Simulation summary

Task: estimate the r2SCAN result for monoclinic ScTi7In2C4P2 [Cm, #8] (dopants on nearby sites).
Answer: minimum Sc–Sc separation 3.078 Å